Computed values

- fergusonite gadolinium niobate, +2% biaxial strain in the (001) plane: SevenNet-0 (machine-learned potential) atomic volume 13 Å3/atom
- Nb3Ir3Ge2Si [P-62m]: DFT (r2SCAN) D(E) averaged from about 0.2 eV below to about 0.2 eV above EF 0.840 states/eV per atom
- LuZnGe [P63/mmc]: rev-vdW-DF2 E_f -0.5 eV/atom
- ordered In0.5Ga0.5P [P3m1]: r²SCAN-L computed Eg 0.8 eV [lab value: In0.5Ga0.5P (alloy, F-43m): band gap 1.9 eV (298 K, direct, random alloy (disordered Ga/In))]
- HfIr [P4/mmm]: DFT (PBEsol) bulk modulus B0 227 GPa
- Ca2ScFe3O8 [Cm]: MACE-MPA-0 (machine-learned potential) atomic volume 11 Å3/atom
- TiCu2Al5 [I4/mmm]: MACE-MPA-0 (machine-learned potential) lowest optical phonon frequency at Γ (imaginary shown as negative) 125.0 1/cm
- Tl2GeClBr3 [Immm]: PET-OMAD-S (machine-learned potential) atomic volume 32 Å3/atom